Within an optimally tuned hybrid (PBE-based), CsTl$_4$F$_5$ (cesium thallium fluoride) (space group I$\bar{4}$, #82) is found to have a tuned share of exact exchange at short range of 35.5 % and a spread of the Wannier function that it's tuned on of 2.72 Å².
Eu$_4$O$_3$Cl$_2$ (space group P$\bar{3}$m1, #164) was studied in PBE, where its density equals 6.09 g/cm³, its energy above competing phases equals 14 meV/atom, its cohesive energy equals 4.89 eV/atom and its states at Fermi level equals 1.32 per eV per atom.
Within r2SCAN, antiperovskite Mn3SnN (space group Pm-3m) is found to have a net magnetic moment of 0.00 μB/atom. Measurements on it find a saturation moment per atom of 0.396 μB (perovskite, ferromagnetic, per Mn atom).
Within r2SCAN, Ra2BiO4 (space group I4/mmm) is found to have a volume of 19.3 Å³/atom.
Within PBE, MoGd$_2$O$_4$N (space group P$\bar{1}$, #2) is found to have a formation energy of -2.55 eV/atom.
Within r2SCAN, YCo$_2$Ni$_3$Si$_3$ (yttrium cobalt nickel silicide) (space group Cmcm, #63) is found to have a volume of 13.4 Å³/atom.
Within r2SCAN+rVV10 with independent particles and HSE06's gap, where absorption reaches 1 per μm, ordered ZrI$_{0.5}$Br$_{1.5}$ (space group P3m1, #156) (gap: HSE06, wavelength: 589, thickness: 500) (remark: by direct transitions alone, 0.92 eV above the indirect gap) is found to have a photon energy at which absorption reaches 1 per μm of 1.52 eV.
SrBeC4 (space group R32) was studied in r2SCAN, where its net magnetic moment equals 0.00 μB/atom.
Th$_2$ScPS$_4$ (space group Pbam, #55) was studied in r2SCAN, where its shear modulus equals 43 GPa and its Young's modulus equals 111 GPa.
KCuPtS3 (space group Cmcm) was studied in PBE, where its density equals 5.13 g/cm³, its energy above competing phases equals 105 meV/atom, its cohesive energy equals 3.67 eV/atom and its states at Fermi level equals 0.36 per eV per atom.
Ti$_2$Nb$_4$Al$_4$C$_9$ (titanium niobium aluminum carbide) (space group R$\bar{3}$m, #166) was studied in r2SCAN, where its net magnetic moment equals 0.00 μB/atom.
Within HSE06, Ba$_3$TeF$_4$ (space group P4/mmm, #123) is found to have a calculated band gap of 3.34 eV.
Within r2SCAN+rVV10, ZnAg$_2$GeSe$_4$ (space group I$\bar{4}$, #82) is found to have a formation energy of -0.37 eV/atom.
Within r2SCAN+rVV10, CsGeI$_3$ (space group R3m, #160) is found to have a density of 4.63 g/cm³, an energy above competing phases of -14 meV/atom and a cohesive energy of 2.77 eV/atom.
Within r2SCANh, Lu3CuSiS7 (space group P63) is found to have a calculated band gap of 2.17 eV.
Ni$_6$InSn intermetallic (space group P$\bar{6}$m2, #187) was studied in r2SCAN, where its formation energy equals -0.09 eV/atom.
Within r2SCAN, CsAg2F5 (space group C2/c) is found to have a largest atomic moment of 0.42 μB, a magnetisation of 0.00 T and a lead of parallel spins over the best other order of -50 meV per magnetic atom.
TiMn$_3$P$_2$ (titanium manganese phosphide) (space group Pmn2$_1$, #31) was studied in r2SCAN, where its calculated band gap equals 0.00 eV.
URuGa intermetallic (space group P$\bar{6}$2m, #189) was studied in r2SCAN, where its net magnetic moment equals 0.68 μB/atom.
Within vdW-DF-cx, PoSe2 (space group P-3m1) is found to have a calculated excess of a free layer's least direct gap over its band gap of 0.40 eV, a depth of a free layer's highest filled level below the vacuum's of 6.08 eV, a step in the vacuum level across a free layer of 0.00 eV, a calculated excess of a free layer's band gap over the crystal's of 0.78 eV and a net moment of a free layer of 0 μB per nm².
Within r2SCAN+U, Mn$_2$ScNbO$_6$ (manganese scandium niobium oxide) (space group R3, #146) is found to have a net magnetic moment of 0.00 μB/atom.
GdTaB$_3$ (gadolinium tantalum boride) (space group P2$_1$/m, #11) was studied in PBE, where its calculated band gap equals 0.00 eV.
Within r2SCAN, NaLaSb (space group P4/nmm) (remark: the magnetic order is undecided) is found to have a net magnetic moment of 0.00 μB/atom.
Ni$_3$SeO$_8$ (space group R$\bar{3}$m, #166) was studied in r2SCAN+rVV10, where its volume equals 10.2 Å³/atom.